Simulation summary

DFT-HSE06 run on FeRhCaP₂ [I4̄m2] finished: calculated VBM–CBM gap = 0.0 eV